Simulation summary

We ran r2SCAN on La4ON3 (Pm-3m) and found that its shear modulus is 71.9 GPa, its E is 183 GPa, its lateral contraction ratio ν is 0.27, its density is 7.00 g/cm³, its modulus of hydrostatic compression is 134 GPa and its universal elastic anisotropy (AU) is 0.02. We ran r2SCAN on HfRu6P4 (hafnium ruthenium phosphide) (P-6m2) and found that its shear modulus is 107 GPa, its E is 284 GPa, its lateral contraction ratio ν is 0.32, its density is 10.1 g/cm³, its modulus of hydrostatic compression is 266 GPa and its universal elastic anisotropy (AU) is 0.14. We ran r2SCAN on KMgPO4 (P21/c) and found that its shear modulus is 23.4 GPa, its E is 60.9 GPa, its lateral contraction ratio ν is 0.30, its density is 2.55 g/cm³, its modulus of hydrostatic compression is 49.7 GPa and its universal elastic anisotropy (AU) is 0.30. When C4H7BrINS2 (Cc) is calculated with r²SCAN+rVV10, the shear modulus is 5.5 GPa, the E is 14.5 GPa, the lateral contraction ratio ν is 0.32, the density is 2.57 g/cm³, the modulus of hydrostatic compression is 13.0 GPa and the universal elastic anisotropy (AU) is 1.5. When the Ca-Rh-Ag compound Ca3Rh2Ag (P4/mmm) is calculated with r2SCAN, the shear modulus is 26.5 GPa, the E is 69.2 GPa, the lateral contraction ratio ν is 0.30, the density is 5.64 g/cm³, the modulus of hydrostatic compression is 59.2 GPa and the universal elastic anisotropy (AU) is 0.21. When SrZrAs2 (P63/mmc) is calculated with r²SCAN+rVV10, the shear modulus is 44.7 GPa, the E is 112 GPa, the lateral contraction ratio ν is 0.25, the density is 5.53 g/cm³, the modulus of hydrostatic compression is 74.1 GPa and the universal elastic anisotropy (AU) is 0.19. When YV2B6 (yttrium vanadium boride) (P6/mmm) is calculated with r2SCAN, the shear modulus is 192 GPa, the E is 438 GPa, the lateral contraction ratio ν is 0.14, the density is 5.04 g/cm³, the modulus of hydrostatic compression is 200 GPa and the universal elastic anisotropy (AU) is 0.31. When EuPd3 (Pm-3m) is calculated with r2SCAN, the shear modulus is 40.7 GPa, the E is 109 GPa, the lateral contraction ratio ν is 0.34, the density is 10.9 g/cm³, the modulus of hydrostatic compression is 113 GPa and the universal elastic anisotropy (AU) is 0.60. When quadruple perovskite HoCu3Mn4O12 is calculated with r²SCAN+U, the shear modulus is 109 GPa, the E is 280 GPa, the lateral contraction ratio ν is 0.29, the density is 6.69 g/cm³, the modulus of hydrostatic compression is 222 GPa and the universal elastic anisotropy (AU) is 0.01. We ran r2SCAN on LiCo6P4 (lithium cobalt phosphide) (P-6m2) and found that its shear modulus is 111 GPa, its E is 284 GPa, its lateral contraction ratio ν is 0.27, its density is 6.67 g/cm³, its modulus of hydrostatic compression is 209 GPa and its universal elastic anisotropy (AU) is 0.14. When the Cu-Zn compound Cu3Zn7 (C2/m) is calculated with r2SCAN, the shear modulus is 39.1 GPa, the E is 106 GPa, the lateral contraction ratio ν is 0.35, the density is 8.31 g/cm³, the modulus of hydrostatic compression is 120 GPa and the universal elastic anisotropy (AU) is 5.7. We ran r2SCAN on CaYMgZn (P4mm) and found that its shear modulus is 19.7 GPa, its E is 50.6 GPa, its lateral contraction ratio ν is 0.29, its density is 3.45 g/cm³, its modulus of hydrostatic compression is 38.7 GPa and its universal elastic anisotropy (AU) is 4.6.